DFT results

Task: estimate the HSE06 on r²SCAN geometries result for decohesion at a (10-10) layer of interstitial hydrogen atoms in hexagonal Si3N4 (P6_3/m) (β-Si3N4 type, H coverage of the cleavage plane 4.53 atoms/nm² (1 per primitive 1×1 cell), neutral supercell, cleavage between atomic layers 1.24 Å apart, Si termination on both faces) (remark: not checked against measurements; may depend on the slab's thickness).
Answer: segregation energy per H atom from the bulk to the relaxed fracture surface (negative for an embrittler) -4.61 eV, relative change in relaxed work of separation with respect to the pure crystal -69.5 % and relaxed work of separation W_sep (both surfaces combined) 1.465 J/m2

Task: estimate the r²SCAN+rVV10 on r²SCAN geometries result for decohesion at a (111) layer of interstitial hydrogen atoms in cubic Si (Fd-3m) (1 H per 2 primitive in-plane unit cells (planar density 3.9 × 10¹⁴ cm⁻²), electrically neutral cell, fracture plane between layers initially 2.36 Å apart) (remark: not checked against measurements; may depend on the slab's thickness; less certain, as the guest may lift the face's reconstruction).
Answer: segregation energy per H atom from the bulk to the relaxed fracture surface (negative for an embrittler) -2.67 eV, relative change in relaxed work of separation with respect to the pure crystal -50.6 % and relaxed work of separation W_sep (both surfaces combined) 1.63 J/m2

Task: estimate the PBEsol on rescaled r²SCAN geometries result for decohesion at a (0001) layer of interstitial hydrogen atoms in hexagonal Ru (P6_3/mmc) (1 H per 4 primitive in-plane unit cells (planar density 3.95 × 10¹⁴ cm⁻²), electrically neutral cell, fracture plane between layers initially 2.13 Å apart).
Answer: segregation energy per H atom from the bulk to the relaxed fracture surface (negative for an embrittler) -0.95 eV and relative change in relaxed work of separation with respect to the pure crystal -9.9 %

Task: estimate the PBEsol on rescaled r²SCAN geometries result for decohesion at a (111) layer of interstitial hydrogen atoms in cubic Cu (Fm-3m) (1 H per 2 primitive in-plane unit cells (planar density 9.04 × 10¹⁴ cm⁻²), electrically neutral cell, fracture plane between layers initially 2.06 Å apart).
Answer: segregation energy per H atom from the bulk to the relaxed fracture surface (negative for an embrittler) -0.66 eV and relative change in relaxed work of separation with respect to the pure crystal -29.4 %

Task: estimate the HSE06 on r²SCAN geometries result for decohesion at a (111) layer of interstitial hydrogen atoms in cubic Ge (Fd-3m) (Γ_H = 14.31 nm⁻² (2 per primitive 2D cell), cell charge q = 0, cleaved between atomic planes spaced by 2.46 Å) (remark: not checked against measurements; the guests by themselves already part the crystal).
Answer: segregation energy per H atom from the bulk to the relaxed fracture surface (negative for an embrittler) -1.09 eV, relative change in relaxed work of separation with respect to the pure crystal -99.9 % and relaxed work of separation W_sep (both surfaces combined) 0.003 J/m2